Computed values

Cu(001)/CaO(110) (rock salt structure) stack by r²SCAN+rVV10 => spacing 2.27 Å